## KLiS [P4/nmm]
r2SCAN results
shortest Li–S distance: 2.52 angstrom
shortest K–Li distance: 3.20 angstrom

## In4Sb2S9 [P-3c1]
r2SCAN results
average on-site harmonic force constant for indium: 102 N/m
average on-site harmonic force constant for antimony: 93 N/m
average on-site harmonic force constant for sulfur: 93 N/m

## tetragonal Mg30CdZnO32 [P4/mmm], at a temperature of 600 K
r2SCAN results
force from third-order IFCs as % of that from second-order IFCs at classical thermal displacements: 18
Γ_4ph as a percentage of Γ_total for heat-carrying phonons: 8

## orthorhombic ScNbIr2Sb2 [Pmn2_1]
r2SCAN results
remark: signs depend on the cell's orientation
electronic contribution to the Pockels coefficient r33: 0.48 pm/V
electronic contribution to the Pockels coefficient r13: -0.57 pm/V
electronic contribution to the Pockels coefficient r51: -0.58 pm/V
electronic contribution to the Pockels coefficient r42: 0.56 pm/V
electronic contribution to the Pockels coefficient r23: 0.56 pm/V

## hexagonal Ba3MnTi2O9 [P6_3mc], at a temperature of 600 K
r2SCAN+U results
median mean free path (MFP) of heat-conducting phonons: 24 nm
median phonon group velocity (heat-carrying modes): 3.2 km/s
τ_median of heat-conducting phonons: 6.5 ps

## orthorhombic HgCdSe2 [Pmn2_1]
r2SCAN+rVV10 results
remark: may be too low, without LO-TO splitting
maximum phonon wavenumber: 194 cm^-1

## tetragonal Sr4PtTi3O12 [P4/m], at a temperature of 300 K
r2SCAN results
force from third-order IFCs as % of that from second-order IFCs at classical thermal displacements: 14
Γ_4ph as a percentage of Γ_total for heat-carrying phonons: 15

## ZnGeN2 [I-42d]
r2SCAN results
pressure dependence ∂ν_i/∂P of the highest-frequency vibration: 5.0 cm-1/GPa
Grüneisen parameter of the highest-frequency mode: 1.22
lowest mode Grüneisen parameter γ_i, excluding modes below 50 cm-1: 0.42
bulk modulus (K): 188 GPa

## Y3MnAlS7 [P63]
r2SCAN results
percent change in lattice parameter a per 1% change in volume: 0.33
percent change in lattice parameter c per 1% change in volume: 0.33

## triclinic Na2CaP2O7 [P-1], n-type conduction
HSE06+SOC results
S (300 K, doping 1e+18 cm⁻³): -412 uV/K
S (300 K, doping 1e+19 cm⁻³): -220 uV/K
S (300 K, doping 1e+20 cm⁻³): -72 uV/K

## orthorhombic LuCrO3 [Pnma]
r2SCAN+U results
Lu RMS displacement per axis at 298 K: 0.062 angstrom
Cr RMS displacement per axis at 298 K: 0.052 angstrom
O RMS displacement per axis at 298 K: 0.070 angstrom

## monoclinic LaSbO4 [P2_1/c]
r2SCAN results
first moment of the normalized lanthanum partial phonon density of states: 126 cm^-1
first moment of the normalized antimony partial phonon density of states: 240 cm^-1
first moment of the normalized oxygen partial phonon density of states: 427 cm^-1

## monoclinic AgAuSe4 [P2/c], at a temperature of 600 K
r2SCAN results
frequency ω at which the normalized cumulative κ_L of 100 nm grains reaches 50%: 27 cm^-1
frequency ω at which the normalized cumulative κ_L of 100 nm grains reaches 90%: 74 cm^-1

## orthorhombic SrMg2O3 [Immm], valence-band holes
r2SCAN+SOC results
S (300 K, doping 1e+18 cm⁻³): 519 uV/K
S (300 K, doping 1e+19 cm⁻³): 323 uV/K
S (300 K, doping 1e+20 cm⁻³): 145 uV/K
S (300 K, doping 1e+21 cm⁻³): 59 uV/K

## BaCuBi [P63/mmc], holes
r2SCAN+SOC results
remark: The undoped crystal's own electrons and holes change the coefficient by 10 μV/K or more up to 10²⁰ per cm³ at 300 K, up to 10²⁰ at 600 K and up to 10²⁰ at 900 K, and the second set's often at heavier doping and lower temperature too. Those values, of which some even have their sign reversed, hang on the overlap, and on giving electrons and holes the same relaxation time. r2SCAN can close a real gap
S (600 K, doping 1e+18 cm⁻³): -21 uV/K
S (600 K, doping 1e+19 cm⁻³): -18 uV/K
S (600 K, doping 1e+20 cm⁻³): 17 uV/K
S (600 K, doping 1e+21 cm⁻³): 29 uV/K

## monoclinic SmPO4 [P2_1/c]
r2SCAN results
Sm RMS displacement per axis at 298 K: 0.067 angstrom
P RMS displacement per axis at 298 K: 0.062 angstrom
O RMS displacement per axis at 298 K: 0.086 angstrom

## triclinic Sr3Ga4O9 [P-1], at a temperature of 300 K
r2SCAN results
phonon thermal conductivity along the a axis: 1.9 W m⁻¹ K⁻¹
lattice thermal conductivity along the b axis: 2.4 W m⁻¹ K⁻¹
c-axis phonon thermal conductivity k_ph: 2.3 W m⁻¹ K⁻¹

## 3R-CuRhO2
r2SCAN results
average LO phonon energy: 76 meV

## tetragonal ScGeSbO6 [P4_2nm], at a temperature of 600 K
r2SCAN results
force from third-order IFCs as % of that from second-order IFCs at classical thermal displacements: 18
Γ_4ph as a percentage of Γ_total for heat-carrying phonons: 6
coherences' conductivity κ_C as a percentage of total lattice thermal conductivity: 8

## tetragonal Sr4OF6 [P4_2/nmc], at a temperature of 600 K
r2SCAN results
median mean free path (MFP) of heat-conducting phonons: 16 nm
median phonon group velocity (heat-carrying modes): 2.6 km/s
τ_median of heat-conducting phonons: 5.2 ps

## monoclinic Ba4Co6F19 [C2], at a temperature of 300 K
r2SCAN+U results
frequency below which phonons contribute 50% of κ_L: 44 cm^-1
frequency below which phonons contribute 90% of κ_L: 91 cm^-1

## trigonal GaGeAsS [P3m1]
r2SCAN+rVV10 and r2SCAN results
position of the strongest infrared absorption band: 279 cm^-1
absolute infrared intensity of the most intense band: 651 km/mol
total IR intensity: 716 km/mol
highest polar LO phonon frequency: 336 cm^-1

## trigonal BiGeTe3 [P-31m], n-type conduction
HSE06+SOC results
S (600 K, doping 1e+18 cm⁻³): -130 uV/K
S (600 K, doping 1e+19 cm⁻³): -145 uV/K
S (600 K, doping 1e+20 cm⁻³): -96 uV/K

## monoclinic NiV2O6 [C2/c], at a temperature of 600 K
r2SCAN+U results
phonon thermal conductivity along the a axis: 1.7 W m⁻¹ K⁻¹
lattice thermal conductivity along the b axis: 1.8 W m⁻¹ K⁻¹
c-axis phonon thermal conductivity k_ph: 2.5 W m⁻¹ K⁻¹

## orthorhombic Ag2CuTaS4 [Pmn2_1], at a temperature of 300 K
r2SCAN results
a-axis κ_ph within one 100 nm crystallite: 0.53 W m⁻¹ K⁻¹
intragranular κ_lat along the b axis (grain size 100 nm): 0.34 W m⁻¹ K⁻¹
intragrain lattice thermal conductivity along c for a grain size of 100 nm: 0.55 W m⁻¹ K⁻¹

## NiPt2Se6 [C2/m], electrons
HSE06+SOC results
S (600 K, doping 1e+18 cm⁻³): -119 uV/K
S (600 K, doping 1e+19 cm⁻³): -146 uV/K
S (600 K, doping 1e+20 cm⁻³): -232 uV/K
S (600 K, doping 1e+21 cm⁻³): -103 uV/K

## orthorhombic CaSiN2 [Pbca]
r2SCAN results
u_rms(Ca) along a at 298 K: 0.104 angstrom
RMS atomic displacement (Ca, b axis, 298 K): 0.100 angstrom
Ca c-axis RMS displacement at 298 K: 0.080 angstrom
u_rms(Si) along a at 298 K: 0.059 angstrom
RMS atomic displacement (Si, b axis, 298 K): 0.058 angstrom
Si c-axis RMS displacement at 298 K: 0.055 angstrom

## orthorhombic Ba3In2MoO9 [Immm]
r2SCAN results
Ba RMS displacement per axis at 0 K: 0.037 angstrom
In RMS displacement per axis at 0 K: 0.031 angstrom
Mo RMS displacement per axis at 0 K: 0.030 angstrom
O RMS displacement per axis at 0 K: 0.064 angstrom

## K3B6O10Cl [R3m], at 300 K
r2SCAN results
frequency ω at which the normalized cumulative κ_L of 100 nm grains reaches 50%: 88 cm^-1
frequency ω at which the normalized cumulative κ_L of 100 nm grains reaches 90%: 567 cm^-1

## BaAgAs [P63/mmc]
r2SCAN+rVV10 results
a-axis thermal pressure coefficient at 300 K: 2.5 MPa/K
thermal pressure slope ∂P_th/∂T along b at 300 K: 2.5 MPa/K
compressive thermal stress along c per unit temperature rise in a fixed cell at 300 K: 1.9 MPa/K

## tetragonal Ba4SrF10 [I4/m]
r2SCAN results
static dielectric constant: 8

## columbite-type SnO2
r2SCAN results
highest polar LO phonon frequency: 735 cm^-1